First-principles data

We ran r2SCAN+U on CrMnLiF6 (P-31c) and found that its electron occupation of the 3d subshell per manganese atom is 5.1, its centre of gravity of the occupied Mn 3d states with respect to the top of the valence band is -1.67 eV, its electron occupation of the 3d subshell per chromium atom is 3.9, its centre of gravity of the occupied Cr 3d states with respect to the top of the valence band is -2.68 eV, its electron occupation of the 2p subshell per fluorine atom is 5.7 and its centre of gravity of the occupied F 2p states with respect to the top of the valence band is -4.32 eV.

When NiTa2 (Fmmm) is calculated with r²SCAN, the electron occupation of the 5d subshell per tantalum atom is 4.1, the occupied Ta 5d band center relative to the Fermi level is -2.24 eV, the electron occupation of the 3d subshell per nickel atom is 8.8 and the occupied Ni 3d band center relative to the Fermi level is -2.26 eV.

We ran r²SCAN on Np2CrNa3N6 (C2/m) and found that its electron occupation of the 2p subshell per nitrogen atom is 3.9 and its centre of gravity of the occupied N 2p states with respect to the top of the valence band is -2.62 eV.

When MnTi8Ge2 (Immm) is calculated with r²SCAN, the electron occupation of the 3d subshell per titanium atom is 3.0, the occupied Ti 3d band center relative to the Fermi level is -1.59 eV, the electron occupation of the 3d subshell per manganese atom is 6.0, the occupied Mn 3d band center relative to the Fermi level is -1.99 eV, the electron occupation of the 4s subshell per germanium atom is 1.4 and the occupied Ge 4s band center relative to the Fermi level is -9.47 eV.

When Tl2KCs3H6 (P-3m1) is calculated with r2SCAN+rVV10, the electron occupation of the 6p subshell per thallium atom is 1.9, the centre of gravity of the occupied Tl 6p states with respect to the top of the valence band is -1.62 eV, the electron occupation of the 1s subshell per hydrogen atom is 1.3 and the centre of gravity of the occupied H 1s states with respect to the top of the valence band is -2.57 eV.

We ran r²SCAN on Sc3RuZn8 (R3m) and found that its electron occupation of the 3d subshell per scandium atom is 2.2, its occupied Sc 3d band center relative to the Fermi level is -1.60 eV, its electron occupation of the 4d subshell per ruthenium atom is 7.8, its occupied Ru 4d band center relative to the Fermi level is -1.64 eV, its electron occupation of the 3d subshell per zinc atom is 9.9 and its occupied Zn 3d band center relative to the Fermi level is -7.54 eV.

When GaAu5Y6 (Immm) is calculated with r²SCAN, the electron occupation of the 4p subshell per gallium atom is 2.6 and the occupied Ga 4p band center relative to the Fermi level is -1.95 eV.

When Ga4Ni9Mn3 (P4/mmm) is calculated with r²SCAN, the electron occupation of the 4p subshell per gallium atom is 2.8 and the occupied Ga 4p band center relative to the Fermi level is -4.13 eV.

When Nb2S2IBr (Imm2) is calculated with r2SCAN+rVV10, the electron occupation of the 4d subshell per niobium atom is 4.1, the centre of gravity of the occupied Nb 4d states with respect to the top of the valence band is -2.90 eV, the electron occupation of the 3p subshell per sulfur atom is 4.3, the centre of gravity of the occupied S 3p states with respect to the top of the valence band is -3.71 eV, the electron occupation of the 5p subshell per iodine atom is 5.2 and the centre of gravity of the occupied I 5p states with respect to the top of the valence band is -3.20 eV.

We ran r2SCAN+U on FeNiZnLaO6 (Cm) and found that its electron occupation of the 3d subshell per nickel atom is 8.1, its occupied Ni 3d band center relative to the Fermi level is -3.56 eV, its electron occupation of the 3d subshell per iron atom is 5.6, its occupied Fe 3d band center relative to the Fermi level is -6.14 eV, its electron occupation of the 2p subshell per oxygen atom is 5.0 and its occupied O 2p band center relative to the Fermi level is -3.06 eV.

When GaSnCl3 (R-3) is calculated with r2SCAN+rVV10, the electron occupation of the 4s subshell per gallium atom is 1.9, the centre of gravity of the occupied Ga 4s states with respect to the top of the valence band is -2.61 eV, the electron occupation of the 4p subshell per gallium atom is 0.9, the electron occupation of the 5s subshell per tin atom is 1.9, the centre of gravity of the occupied Sn 5s states with respect to the top of the valence band is -4.54 eV and the electron occupation of the 5p subshell per tin atom is 1.4.

When SnRh3La2 (R-3m) is calculated with r²SCAN, the electron occupation of the 5s subshell per tin atom is 1.2, the occupied Sn 5s band center relative to the Fermi level is -8.50 eV, the electron occupation of the 5p subshell per tin atom is 2.7 and the occupied Sn 5p band center relative to the Fermi level is -3.31 eV.

We ran r²SCAN on Ir5Rh4 (I4/mmm) and found that its electron occupation of the 4d subshell per rhodium atom is 8.1, its occupied Rh 4d band center relative to the Fermi level is -3.29 eV, its electron occupation of the 5d subshell per iridium atom is 7.8 and its occupied Ir 5d band center relative to the Fermi level is -3.91 eV.

We ran r²SCAN on TiCoPdAl (F-43m) and found that its electron occupation of the 3d subshell per titanium atom is 2.9, its occupied Ti 3d band center relative to the Fermi level is -2.38 eV, its electron occupation of the 3d subshell per cobalt atom is 7.8, its occupied Co 3d band center relative to the Fermi level is -2.45 eV, its electron occupation of the 4d subshell per palladium atom is 9.2 and its occupied Pd 4d band center relative to the Fermi level is -4.44 eV.

We ran r²SCAN on Sr2VP3O12 (C2/c) and found that its electron occupation of the 3d subshell per vanadium atom is 2.9, its centre of gravity of the occupied V 3d states with respect to the top of the valence band is -4.43 eV, its electron occupation of the 3p subshell per phosphorus atom is 1.1, its centre of gravity of the occupied P 3p states with respect to the top of the valence band is -4.80 eV, its electron occupation of the 2p subshell per oxygen atom is 5.0 and its centre of gravity of the occupied O 2p states with respect to the top of the valence band is -2.79 eV.

When ZrRh3Ga2 (P-3m1) is calculated with r²SCAN, the electron occupation of the 4p subshell per gallium atom is 2.2 and the occupied Ga 4p band center relative to the Fermi level is -4.21 eV.

When Ba2AuIn (P4/mmm) is calculated with r²SCAN, the electron occupation of the 5p subshell per indium atom is 2.7 and the occupied In 5p band center relative to the Fermi level is -0.88 eV.

We ran r²SCAN on La2Pt2Zn3 (C2/m) and found that its electron occupation of the 3d subshell per zinc atom is 10 and its occupied Zn 3d band center relative to the Fermi level is -7.42 eV.

When Bi2LaBa3O9 (P-3m1) is calculated with r²SCAN, the electron occupation of the 6s subshell per bismuth atom is 1.2, the occupied Bi 6s band center relative to the Fermi level is -9.57 eV, the electron occupation of the 6p subshell per bismuth atom is 1.2, the occupied Bi 6p band center relative to the Fermi level is -5.15 eV, the electron occupation of the 2p subshell per oxygen atom is 5.0 and the occupied O 2p band center relative to the Fermi level is -3.22 eV.

When ZrNa2I6 (R-3) is calculated with r2SCAN+rVV10, the electron occupation of the 4d subshell per zirconium atom is 2.6, the electron occupation of the 5p subshell per iodine atom is 5.4 and the centre of gravity of the occupied I 5p states with respect to the top of the valence band is -1.49 eV.

We ran r²SCAN on CuBiSrOSe2 (P2_1/m) and found that its electron occupation of the 6s subshell per bismuth atom is 1.8, its centre of gravity of the occupied Bi 6s states with respect to the top of the valence band is -10.33 eV, its electron occupation of the 6p subshell per bismuth atom is 1.9, its centre of gravity of the occupied Bi 6p states with respect to the top of the valence band is -4.16 eV, its electron occupation of the 3d subshell per copper atom is 9.8 and its centre of gravity of the occupied Cu 3d states with respect to the top of the valence band is -1.69 eV.

When VHfSe4 (C2/m) is calculated with r2SCAN+rVV10, the electron occupation of the 5d subshell per hafnium atom is 2.8, the electron occupation of the 3d subshell per vanadium atom is 3.7, the occupied V 3d band center relative to the Fermi level is -2.06 eV, the electron occupation of the 4p subshell per selenium atom is 4.4 and the occupied Se 4p band center relative to the Fermi level is -2.72 eV.

When Sc6CBi2 (Fm-3m) is calculated with r²SCAN, the electron occupation of the 3d subshell per scandium atom is 1.9, the occupied Sc 3d band center relative to the Fermi level is -1.93 eV, the electron occupation of the 2p subshell per carbon atom is 3.5, the occupied C 2p band center relative to the Fermi level is -3.20 eV, the electron occupation of the 6s subshell per bismuth atom is 1.6 and the occupied Bi 6s band center relative to the Fermi level is -12.07 eV.

When La2PdPt3Ga2 (P3m1) is calculated with r²SCAN, the electron occupation of the 5d subshell per platinum atom is 9.0, the occupied Pt 5d band center relative to the Fermi level is -3.49 eV, the electron occupation of the 4s subshell per gallium atom is 1.2, the occupied Ga 4s band center relative to the Fermi level is -7.11 eV, the electron occupation of the 4p subshell per gallium atom is 2.1 and the occupied Ga 4p band center relative to the Fermi level is -3.42 eV.